{"compound": "orthorhombic Cu2AlBS4", "space_group": "Fmm2", "method": "DFT (PBEsol)", "absorption edge at α = 10 μm⁻¹ [eV]": 2.820, "589 nm reflectivity [%]": 27.04, "optical constant n at 589 nm": 3.160, "imaginary refractive index (589 nm)": 0.135, "optical constant n at 193 nm": 2.492, "imaginary refractive index (193 nm)": 1.936}
{"compound": "rhombohedral MgB2GeO6", "space_group": "R-3", "system": "at 8 GPa", "method": "DD-PBE0", "absorption edge at α = 10 μm⁻¹ [eV]": 9.356, "589 nm reflectivity [%]": 6.215, "optical constant n at 589 nm": 1.664, "imaginary refractive index (589 nm)": 0.000, "optical constant n at 193 nm": 1.775, "imaginary refractive index (193 nm)": 0.000}
{"compound": "tetragonal Zn3S2Se", "space_group": "P-4m2", "method": "B3LYP", "absorption edge at α = 10 μm⁻¹ [eV]": 4.381, "589 nm reflectivity [%]": 16.95, "optical constant n at 589 nm": 2.400, "imaginary refractive index (589 nm)": 0.000, "optical constant n at 193 nm": 3.146, "imaginary refractive index (193 nm)": 0.994}
{"compound": "orthorhombic aluminum tetraoxycarbide (Al4CO4)", "space_group": "Cmc21", "method": "DD-RSH-CAM", "absorption edge at α = 10 μm⁻¹ [eV]": 7.292, "589 nm reflectivity [%]": 6.465, "optical constant n at 589 nm": 1.682, "imaginary refractive index (589 nm)": 0.000, "optical constant n at 193 nm": 1.938, "imaginary refractive index (193 nm)": 0.000, "measured": "Al4CO4 (orthorhombic): refractive index 1.985 (at 589 nm, least principal value)"}
{"compound": "tetragonal BeCaO2", "space_group": "I-42d", "system": "+1.5% biaxial strain in the (001) plane, other dimensions held", "method": "r2SCAN meta-GGA", "absorption edge at α = 10 μm⁻¹ [eV]": 6.105, "589 nm reflectivity [%]": 9.209, "optical constant n at 589 nm": 1.871, "imaginary refractive index (589 nm)": 0.000, "optical constant n at 193 nm": 2.575, "imaginary refractive index (193 nm)": 0.427}
{"compound": "CsK2TlCl4", "space_group": "P2/m", "system": "+1.5% biaxial strain in the (010) plane", "method": "PBEsol0", "absorption edge at α = 10 μm⁻¹ [eV]": 5.949, "589 nm reflectivity [%]": 6.100, "optical constant n at 589 nm": 1.656, "imaginary refractive index (589 nm)": 0.000, "optical constant n at 193 nm": 2.235, "imaginary refractive index (193 nm)": 0.389}
{"compound": "wolframite nickel tungstate", "method": "vdW-DF2", "absorption edge at α = 10 μm⁻¹ [eV]": 2.456, "589 nm reflectivity [%]": 25.77, "optical constant n at 589 nm": 3.040, "imaginary refractive index (589 nm)": 0.243, "optical constant n at 193 nm": 1.754, "imaginary refractive index (193 nm)": 1.093}
{"compound": "orthorhombic AgHgS", "space_group": "Ima2", "method": "TPSSh", "absorption edge at α = 10 μm⁻¹ [eV]": 2.167, "589 nm reflectivity [%]": 34.30, "optical constant n at 589 nm": 3.793, "imaginary refractive index (589 nm)": 0.345, "optical constant n at 193 nm": 1.673, "imaginary refractive index (193 nm)": 1.738}
{"compound": "orthorhombic CuCd2GaTe4", "space_group": "Pmn21", "method": "DFT (PBEsol)", "absorption edge at α = 10 μm⁻¹ [eV]": 1.724, "589 nm reflectivity [%]": 34.16, "optical constant n at 589 nm": 3.645, "optical constant n at 193 nm": 1.276, "imaginary refractive index (193 nm)": 2.172}
{"compound": "trigonal In2Al4PSb5", "space_group": "P3m1", "system": "on the lattice of In2Ga4PSb5", "method": "r2SCAN meta-GGA", "absorption edge at α = 10 μm⁻¹ [eV]": 2.374, "589 nm reflectivity [%]": 35.35, "optical constant n at 589 nm": 3.917, "imaginary refractive index (589 nm)": 0.241, "optical constant n at 193 nm": 0.946, "imaginary refractive index (193 nm)": 2.359}
{"compound": "4H-zinc sulphide", "space_group": "P63mc", "method": "v2-sregTM", "absorption edge at α = 10 μm⁻¹ [eV]": 3.852, "589 nm reflectivity [%]": 19.91, "optical constant n at 589 nm": 2.611, "imaginary refractive index (589 nm)": 0.000, "optical constant n at 193 nm": 2.462, "imaginary refractive index (193 nm)": 2.175, "measured": "ZnS (zincblende, F-43m): refractive index 2.26 (at 3000 nm)"}
{"compound": "SrMgO4", "space_group": "C2", "system": "+1.5% biaxial strain in the (100) plane", "method": "RS-DDH", "absorption edge at α = 10 μm⁻¹ [eV]": 6.581, "589 nm reflectivity [%]": 6.361, "optical constant n at 589 nm": 1.675, "imaginary refractive index (589 nm)": 0.000, "optical constant n at 193 nm": 2.068, "imaginary refractive index (193 nm)": 0.026}